{"compound": "SrTa2O6", "space_group": "P-31m", "system": "(10-11) surface", "method": "r2SCAN meta-GGA", "surface energy [J/m²]": 0.77}
{"compound": "(102) Sr₂TeF₂ surface", "space_group": "I4/mmm", "method": "r2SCAN meta-GGA", "surface energy [J/m²]": 0.56}
{"compound": "(0001) RbPa₃O₈ surface", "space_group": "P3̄m1", "method": "r2SCAN+rVV10", "surface energy [J/m²]": 0.11}
{"compound": "(110) ScZrAgGa surface", "space_group": "F4̄3m", "method": "r2SCAN meta-GGA", "surface energy [J/m²]": 1.39}
{"compound": "(101̄0) NiIr₃ surface", "space_group": "P6₃/mmc", "method": "r2SCAN meta-GGA", "surface energy [J/m²]": 2.34}
{"compound": "(010) KTlTa₂Te₂O₁₂ surface", "space_group": "Imm2", "method": "r2SCAN meta-GGA", "surface energy [J/m²]": 1.22}
{"compound": "(112̄0) CrSi2-type WAl₂ surface", "space_group": "P6₂22", "method": "r2SCAN meta-GGA", "remark": "perhaps lowered by a distortion", "surface energy [J/m²]": 1.84}
{"compound": "(201) Ag₂SnTe₂Se surface", "space_group": "Cmc2₁", "method": "r2SCAN+rVV10", "remark": "perhaps lowered by a distortion", "surface energy [J/m²]": 0.37}
{"compound": "(011̄2) TlMo(PO₄)₃ surface", "space_group": "R3̄", "method": "r2SCAN meta-GGA", "surface energy [J/m²]": 0.62}
{"compound": "(311) NiO₂ surface", "space_group": "Fd3̄m", "system": "NM calculation", "method": "r2SCAN+U", "surface energy [J/m²]": 1.81}
{"compound": "(001) TaSi₄ surface", "space_group": "C222", "method": "r2SCAN meta-GGA", "surface energy [J/m²]": 0.23}
{"compound": "(100) Sr₂HfGeO₆ surface", "space_group": "Fm3̄m", "method": "r2SCAN meta-GGA", "surface energy [J/m²]": 1.30}
{"compound": "(210) Ti₁₆Ru₁₅Sb surface", "space_group": "Fm3̄m", "method": "DFT (PBEsol)", "surface energy [J/m²]": 2.80}
{"compound": "Pt7Sn3", "space_group": "C2/m", "system": "(001) surface", "method": "r2SCAN meta-GGA", "surface energy [J/m²]": 1.07}
{"compound": "(202̄1) MgHf₃B₈ surface", "space_group": "P6/mmm", "method": "r2SCAN meta-GGA", "surface energy [J/m²]": 2.78}
{"compound": "(101̄0) hexagonal Y₃Ge₅ surface", "space_group": "P6̄2c", "method": "r2SCAN meta-GGA", "surface energy [J/m²]": 0.88}